{"compound": "LaCoIrGe2", "space_group": "I-4m2, tetragonal", "method": "DFT (PBEsol)", "bulk resistivity × MFP, basal plane [10⁻¹⁶ Ω m²]": 26.15, "ρ0λ along c [10⁻¹⁶ Ω m²]": 9.875, "ν_VRH": 0.265, "longitudinal wave velocity of the polycrystalline aggregate [km s⁻¹]": 4.820, "transverse acoustic velocity vT in polycrystalline form [km s⁻¹]": 2.726, "Debye temperature from elastic wave velocities [K]": 347.6}
{"compound": "Mg3Zr", "space_group": "P-6m2, hexagonal", "method": "DFT (PBEsol)", "bulk resistivity × MFP, basal plane [10⁻¹⁶ Ω m²]": 12.31, "ρ0λ along c [10⁻¹⁶ Ω m²]": 17.24}
{"compound": "V2GaC", "space_group": "R3m, rhombohedral", "method": "r2SCAN meta-GGA", "bulk resistivity × MFP, basal plane [10⁻¹⁶ Ω m²]": 9.216, "ρ0λ along c [10⁻¹⁶ Ω m²]": 35.90}
{"compound": "RhPd", "space_group": "P-6m2, hexagonal", "method": "r2SCAN meta-GGA", "remark": "doubtful: a missing or small moment may come from starting with too little spin, or none", "bulk resistivity × MFP, basal plane [10⁻¹⁶ Ω m²]": 5.492, "ρ0λ along c [10⁻¹⁶ Ω m²]": 4.192}
{"compound": "Sc2HfPt2", "space_group": "P-3m1", "method": "DFT (PBEsol)", "bulk resistivity × MFP, basal plane [10⁻¹⁶ Ω m²]": 14.90, "ρ0λ along c [10⁻¹⁶ Ω m²]": 22.62, "ν_VRH": 0.338, "longitudinal wave velocity of the polycrystalline aggregate [km s⁻¹]": 4.249, "transverse acoustic velocity vT in polycrystalline form [km s⁻¹]": 2.100, "Debye temperature from elastic wave velocities [K]": 258.5}
{"compound": "face-centered cubic Pd", "system": "uniaxial strain ε = +0.8% along [111]", "method": "DFT (PBEsol)", "bulk resistivity × MFP, basal plane [10⁻¹⁶ Ω m²]": 3.929, "ρ0λ along c [10⁻¹⁶ Ω m²]": 4.300, "E_strained − E_unstrained [meV/atom]": 0.574, "uniaxial tensile stress (negative in compression) [GPa]": 1.583}
{"compound": "AgAs", "space_group": "P-3m1, trigonal", "method": "DFT (PBEsol)", "bulk resistivity × MFP, basal plane [10⁻¹⁶ Ω m²]": 12.86, "ρ0λ along c [10⁻¹⁶ Ω m²]": 12.69}
{"compound": "ZrTaRu2", "space_group": "P4/mmm", "method": "r2SCAN meta-GGA", "bulk resistivity × MFP, basal plane [10⁻¹⁶ Ω m²]": 13.41, "ρ0λ along c [10⁻¹⁶ Ω m²]": 6.124}
{"compound": "MoGeSi", "space_group": "P4/mmm, tetragonal", "method": "DFT (PBEsol)", "bulk resistivity × MFP, basal plane [10⁻¹⁶ Ω m²]": 56.25, "ρ0λ along c [10⁻¹⁶ Ω m²]": 34.36, "ν_VRH": 0.173, "longitudinal wave velocity of the polycrystalline aggregate [km s⁻¹]": 7.367, "transverse acoustic velocity vT in polycrystalline form [km s⁻¹]": 4.631, "Debye temperature from elastic wave velocities [K]": 629.2}
{"compound": "Ta2Zr2Ru", "space_group": "I4/mmm, tetragonal", "method": "DFT (PBEsol)", "bulk resistivity × MFP, basal plane [10⁻¹⁶ Ω m²]": 7.486, "ρ0λ along c [10⁻¹⁶ Ω m²]": 20.64, "ν_VRH": 0.349, "longitudinal wave velocity of the polycrystalline aggregate [km s⁻¹]": 3.984, "transverse acoustic velocity vT in polycrystalline form [km s⁻¹]": 1.917, "Debye temperature from elastic wave velocities [K]": 242.7}
{"compound": "SrGaSi", "space_group": "P-6m2, hexagonal", "method": "r2SCAN meta-GGA", "bulk resistivity × MFP, basal plane [10⁻¹⁶ Ω m²]": 16.82, "ρ0λ along c [10⁻¹⁶ Ω m²]": 35.01}
{"compound": "face-centered cubic Ir", "system": "under biaxial strain of -1.6% in the (111) plane", "method": "DFT-LDA", "bulk resistivity × MFP, basal plane [10⁻¹⁶ Ω m²]": 3.700, "ρ0λ along c [10⁻¹⁶ Ω m²]": 3.521, "E_strained − E_unstrained [meV/atom]": 18.97, "average in-plane stress (tensile positive) [GPa]": -14.86}
{"compound": "MgHf2C", "space_group": "R-3m, rhombohedral", "method": "r2SCAN meta-GGA", "bulk resistivity × MFP, basal plane [10⁻¹⁶ Ω m²]": 14.24, "ρ0λ along c [10⁻¹⁶ Ω m²]": 28.75, "relative energy E_rel (reference: P63/mmc structure) [meV/atom]": -18.41}
{"compound": "B2 RuAl", "system": "uniaxial strain ε = -3.6% along [001]", "method": "rev-vdW-DF2", "bulk resistivity × MFP, basal plane [10⁻¹⁶ Ω m²]": 5.894, "ρ0λ along c [10⁻¹⁶ Ω m²]": 5.044, "E_strained − E_unstrained [meV/atom]": 13.93, "uniaxial tensile stress (negative in compression) [GPa]": -9.479}
{"compound": "Sr2LaNi", "space_group": "P4mm, tetragonal", "system": "same cell size and shape as Ca2LaNi", "method": "DFT (PBEsol)", "bulk resistivity × MFP, basal plane [10⁻¹⁶ Ω m²]": 18.18, "ρ0λ along c [10⁻¹⁶ Ω m²]": 34.39}
{"compound": "Hf2NbSi", "space_group": "P4/mmm, tetragonal", "system": "same cell size and shape as Hf2NbGa", "method": "r2SCAN meta-GGA", "bulk resistivity × MFP, basal plane [10⁻¹⁶ Ω m²]": 10.40}
{"compound": "CdLa2N2", "space_group": "I4/mmm, tetragonal", "method": "DFT (PBEsol)", "bulk resistivity × MFP, basal plane [10⁻¹⁶ Ω m²]": 29.45, "ρ0λ along c [10⁻¹⁶ Ω m²]": 15.23, "ν_VRH": 0.249, "longitudinal wave velocity of the polycrystalline aggregate [km s⁻¹]": 4.873, "transverse acoustic velocity vT in polycrystalline form [km s⁻¹]": 2.816, "Debye temperature from elastic wave velocities [K]": 349.6}
{"compound": "SrCa", "space_group": "R-3m, rhombohedral", "system": "same cell size and shape as BaCa", "method": "DFT (PBEsol)", "bulk resistivity × MFP, basal plane [10⁻¹⁶ Ω m²]": 18.41, "ρ0λ along c [10⁻¹⁶ Ω m²]": 18.17}
{"compound": "CaHfTiPt2", "space_group": "I-4m2", "method": "DFT (PBEsol)", "bulk resistivity × MFP, basal plane [10⁻¹⁶ Ω m²]": 23.88, "ρ0λ along c [10⁻¹⁶ Ω m²]": 17.17, "ν_VRH": 0.354, "longitudinal wave velocity of the polycrystalline aggregate [km s⁻¹]": 4.096, "transverse acoustic velocity vT in polycrystalline form [km s⁻¹]": 1.948, "Debye temperature from elastic wave velocities [K]": 236.4}
{"compound": "Ru3InSi2", "space_group": "P4/mmm, tetragonal", "method": "DFT (PBEsol)", "bulk resistivity × MFP, basal plane [10⁻¹⁶ Ω m²]": 9.597, "ρ0λ along c [10⁻¹⁶ Ω m²]": 15.52, "ν_VRH": 0.319, "longitudinal wave velocity of the polycrystalline aggregate [km s⁻¹]": 6.027, "transverse acoustic velocity vT in polycrystalline form [km s⁻¹]": 3.106, "Debye temperature from elastic wave velocities [K]": 433.6}
{"compound": "CoAl3", "space_group": "P4/mmm, tetragonal", "system": "same cell size and shape as TiAl3", "method": "r2SCAN meta-GGA", "bulk resistivity × MFP, basal plane [10⁻¹⁶ Ω m²]": 9.438, "ρ0λ along c [10⁻¹⁶ Ω m²]": 10.67}
{"compound": "Sc2O", "space_group": "P-3m1, trigonal", "method": "r2SCAN meta-GGA", "bulk resistivity × MFP, basal plane [10⁻¹⁶ Ω m²]": 11.57, "ρ0λ along c [10⁻¹⁶ Ω m²]": 12.45}
{"compound": "Mo3W2Ru", "space_group": "P4/mmm, tetragonal", "method": "DFT (PBEsol)", "bulk resistivity × MFP, basal plane [10⁻¹⁶ Ω m²]": 7.315, "ρ0λ along c [10⁻¹⁶ Ω m²]": 10.65, "ν_VRH": 0.327, "longitudinal wave velocity of the polycrystalline aggregate [km s⁻¹]": 5.721, "transverse acoustic velocity vT in polycrystalline form [km s⁻¹]": 2.902, "Debye temperature from elastic wave velocities [K]": 390.8}
{"compound": "rock-salt TiN", "space_group": "Fm-3m", "system": "+1.2% biaxial strain in the (111) plane", "method": "DFT-LDA", "bulk resistivity × MFP, basal plane [10⁻¹⁶ Ω m²]": 6.018, "ρ0λ along c [10⁻¹⁶ Ω m²]": 5.789, "E_strained − E_unstrained [meV/atom]": 4.781, "average in-plane stress (tensile positive) [GPa]": 7.184}